DFT results

According to GGA-PBEsol, PbIn2O4 in Fd-3m has an enthalpy of formation of -1.5 eV atom⁻¹.